First-principles data

Calculations on a strontium-for-calcium substitution (7-fold site) in calcium digermanide (CaGe₂) in #164 (1 in 12) with PBEsol yield a substitutional energy of 0.05 eV.